Computed values

single CO molecule + free-standing graphene with a 6-atom, single-hexagon pore by HSE06-D3(BJ) on r2SCAN+rVV10 geometries (remark: r2SCAN+rVV10 missed its lab check on the few such cases measured; one such state, which may not be the lowest) → dissociative chemisorption energy relative to the free gas molecule -4.51 eV
one H$_2$O molecule on free-standing monolayer 1H-MoS$_2$ with a hole of one ring (three Mo and three S columns) by rev-vdW-DF2 on r2SCAN+rVV10 geometries (remark: r2SCAN+rVV10 missed its lab check on the few such cases measured; the empty sheet may be in a higher spin state; the gas bonds to the opening on its way, and may stay there; the molecule can also react with the sheet; partly strain, at r2SCAN+rVV10's lattice constant; only a gas that has settled in a well meets a barrier) → permeation transition-state energy relative to the gas phase -1.52 eV
one HF molecule on suspended monolayer h-BN containing an 16-atom pore of four rings fused as in pyrene, edged by 10 atoms each terminated with one H, the defect, once relaxed, is different on its two sides, one of which is termed upper by r2SCAN+rVV10 (remark: r2SCAN+rVV10 missed its lab check on the few such cases measured; only a gas that has settled in a well meets a barrier) → permeation transition-state energy relative to the gas phase -0.206 eV